With RPBE//rev-vdW-DF2, we obtain for the reaction H2O* + I* → HI* + OH* on Co(0001) an Ea relative to separately adsorbed reactants of 1.80 eV. With RPBE//rev-vdW-DF2, we obtain for the reaction of adsorbed NH3 with adsorbed Br to form adsorbed NH2 and HBr on the N-terminated (10-11) surface of ε-TaN (remark: probably too high; only an estimate, as no saddle converged) an Ea relative to separately adsorbed reactants of 2.00 eV. Calculations on the reaction CH3CC* + O* → CH2CC* + OH* on Mo(321) with RPBE//rev-vdW-DF2 yield an Ea relative to separately adsorbed reactants of 1.48 eV. With optB88-vdW//rev-vdW-DF2, we obtain for the reaction MoO2Br2* + Si* → MoO2Br* + SiBr* on Si-terminated hexagonal MoSi2(10-11) (remark: the same calculation in rev-vdW-DF2 missed its lab check) an Ea relative to separately adsorbed reactants of 0.82 eV.